Computed values

At the RPBE on r2SCAN geometries level, the recoil ejection of SiF from the surface of Si(100)-(2×1), with one H on each dimer atom, then modified (H replaced by F: 5.1 per nm²) (kick along the outward normal to the group SiF as a whole, which has 3 Si-Si bonds to the surface and whose Si lies 1.52 Å below the highest atom, 1.18 nm² cell at 0 K) (remark: the same calculation in r2SCAN missed its lab check on differences between elements' cohesive energies) shows an unrelaxed removal energy of neutral SiF (all atoms fixed) of 5.61 eV.